DFT results

mBJ run on AlGaO3 (R-3, rhombohedral), Pb atom occupying a Ga lattice site (PbGa), 1 of 8 replaced finished: total magnetization of the cell = 1 μB, maximum local spin moment = 0.250 μB
PBE run on inverse spinel Mg2TiO4 (Imma), Ag substituting for Mg (4-fold site), 1 in 8 (remark: doubtful) finished: total magnetization of the cell = 0.999 μB, maximum local spin moment = 0.349 μB
rev-vdW-DF2+U run on GaAlCu2O4 (P-3m1, trigonal), Zn atom occupying a Cu lattice site (ZnCu), 1 of 8 replaced (remark: doubtful: the moment doesn't fit the electron count, so bands are partly filled on this k-mesh) finished: total magnetization of the cell = 0.502 μB, maximum local spin moment = 0.101 μB
r²SCAN run on ZrCrO3 (Pnma, orthorhombic), N atom occupying an O lattice site (NO) (2-fold site), 8.33% N doping (remark: not the ground state) finished: total magnetization of the cell = 15 μB, maximum local spin moment = 3.637 μB